Computed values

HSE06 predicts that Ca2O6RuZn (I4/m) has an energy of formation of -1.81 eV per atom.